With DFT-PBE, we obtain for tetragonal Au1 Pb4 Pd1 (I422, tetragonal) ((001) in-plane biaxial strain of -2.4%) (remark: doubtful) a strain-induced change in total energy of 6.528 meV per atom.